Calculations on a BaMg2P2(10-11)/AlInAs2(100) [zincblende (110)] junction with r²SCAN+rVV10 yield an ideal work of separation of 0.57 J/m², a shortest nearest-neighbour distance across the interface of 2.49 angstrom and a dipole potential step across the interface of -1.80 eV.
Calculations on an ErZn12/Cd2SeTe(001) stack with DFT (r2SCAN) yield an energy per unit interface area of 0.31 J/m².
Calculations on a VB(111)/PdCoO2(01-12) junction with r²SCAN+rVV10 yield an ideal work of separation of 3.10 J/m², a shortest nearest-neighbour distance across the interface of 1.46 angstrom and a junction contact potential of -0.32 eV.
With a dielectric-dependent hybrid+SOC, we obtain for SrTiO3/Y0.5Bi0.5GaO3 on Y0.5Bi0.5GaO3(001) (remark: this method failed a lab check: barrier for electrons) a conduction band lineup (Y0.5Bi0.5GaO3 measured from SrTiO3) of 1.488 eV.
Calculations on SiO2(amorphous)/HfO2(largely crystalline) with a layer of 50% Sc–50% V mixed oxide with DFT (r2SCAN) (remark: a learned potential made the glass) yield a Vth change of -0.174 V, an increase in stack thickness of 2.910 angstrom and a formation energy per cation from the crystalline oxide of -0.008 eV.
With r²SCAN with HSE06 band edges, we obtain for Pt2Si on H-terminated diamond(111) (remark: this method failed its lab check) a Schottky barrier Φ_n of 4.73 eV and a Schottky barrier Φ_p of 0.56 eV.
With r²SCAN+rVV10, we obtain for a hexagonal Si3N4(0001)/Zr2N2S(0001) junction an ideal work of separation of 3.69 J/m², a shortest nearest-neighbour distance across the interface of 1.75 angstrom and a dipole potential step across the interface of 0.48 eV.
Calculations on amorphous HfO2 with a Ni3Zr overlayer with r²SCAN with HSE06 band edges (remark: a learned potential made the glass; doubtful) yield a Schottky barrier Φ_p of 3.945 eV.
With r²SCAN with hybrid band edges, we obtain for an amorphous Ti0.7Ga0.3O1.85/Ge gate stack (remark: a learned potential made the glass; this method failed its lab check) a conduction band lineup (Ti0.7Ga0.3O1.85 measured from Ge) of 1.194 eV and a valence band lineup (Ge measured from Ti0.7Ga0.3O1.85) of 3.208 eV.
Calculations on an amorphous Sr0.6Ta0.4O1.6/4H-SiC gate stack with r²SCAN with hybrid band edges (remark: a learned potential made the glass) yield a valence band lineup (4H-SiC measured from Sr0.6Ta0.4O1.6) of 3.152 eV.
With r²SCAN+rVV10, we obtain for Cmcm SrSn(111) on Pm-3m SrTiO3(110) (remark: this method failed a lab check: work of separation) an ideal work of separation of 1.39 J/m².
Calculations on the GaAs/InAlAs (6.25% In) heterojunction on GaAs(001) with HSE06+SOC yield a conduction band lineup (In0.0625Al0.9375As measured from GaAs) of 0.116 eV, a valence band lineup (GaAs measured from In0.0625Al0.9375As) of 0.503 eV, a calculated bandgap of GaAs of 1.304 eV and a calculated bandgap of In0.0625Al0.9375As of 1.923 eV.
With r²SCAN+rVV10 with HSE06 band edges, we obtain for HfSiO4(110) on a Mg2SiO4(100) substrate a valence band lineup (HfSiO4 measured from Mg2SiO4) of -2.87 eV and a conduction band lineup (HfSiO4 measured from Mg2SiO4) of -2.37 eV.
With a dielectric-dependent hybrid+SOC, we obtain for the BaZr0.25Hf0.75O3/PbZrO3 heterojunction on PbZrO3(001) (remark: this method failed a lab check: barrier for electrons) a conduction band lineup (PbZrO3 measured from BaZr0.25Hf0.75O3) of -1.051 eV.
With r²SCAN+rVV10, we obtain for a LaPb3(100)/MnS(100) junction a shortest nearest-neighbour distance across the interface of 2.99 angstrom and a dipole potential step across the interface of -0.29 eV.
With DFT (r2SCAN), we obtain for B_Si at the ZrSi(001)/Si(111) interface (0.49 x 10^14 cm^-2) (remark: a nearly equal site gives another shift; the contact is strongly strained; the reference site may not be converged; an idealized interface; this method failed its lab check) an energy of segregation from the silicon interior to the interface of -0.41 eV and an E_seg (relative to bulk ZrSi) of -0.63 eV.
Calculations on FeB4 on 6H-SiC(000-1) with r²SCAN with HSE06 band edges (remark: this method failed its lab check) yield a Schottky barrier Φ_n of 1.10 eV and a Schottky barrier Φ_p of 1.80 eV.
With r²SCAN with HSE06 band edges, we obtain for Yb on Ge(111) a Schottky barrier Φ_n of 0.34 eV and a Schottky barrier Φ_p of 0.31 eV.
With r²SCAN+rVV10 with HSE06 band edges, we obtain for TiC(100)/1L-TiS3 (remark: this method failed a lab check: a barrier's change between two contacts, against spectra) a Schottky barrier Φ_n of 0.232 eV and a Schottky barrier Φ_p of 0.883 eV.
Calculations on Sb in place of Si at the interface of C49-TiSi2(021) on Si(110) (1.19×10¹⁴ per cm²) with hybrid DFT (HSE06) (remark: an idealized interface; the same calculation in r2SCAN failed its lab check) yield an electron barrier height of 0.41 eV and a Schottky barrier height for holes of 0.74 eV.
With DFT (r2SCAN), we obtain for an Y5Ge3/In2AsP(110) stack an energy per unit interface area of -1.16 J/m².
With r²SCAN with HSE06 band edges, we obtain for a TiIr3/6H-SiC(0001) stack (remark: this method failed its lab check) a Schottky barrier Φ_n of 1.56 eV and a Schottky barrier Φ_p of 1.35 eV.
Calculations on P-6m2 TaN(10-10) on Ibam Na3AgO2(110) with r²SCAN+rVV10 with HSE06 band edges (remark: this method failed a lab check: a barrier's change between two metals on one substrate) yield a Schottky barrier Φ_n of 0.21 eV and a Schottky barrier Φ_p of 2.08 eV.
With r²SCAN+rVV10, we obtain for Zn(0001) bonded to LaGaO3(010) (orthorhombic perovskite structure) a metal–substrate distance of 1.59 angstrom.